Computed values

[PET-OMat-S (machine-learned potential)] CoIr intermetallic (space group No. 99): configurational energy relative to the ordered P4/nmm structure containing 17% unlike pairs = -1.902 meV per atom
[LDA] LiSc (space group P4mm) (remark: doubtful: it includes the strain energy of another functional's geometry): configurational energy relative to the ordered P4/nmm structure containing 17% unlike pairs = 55.34 meV per atom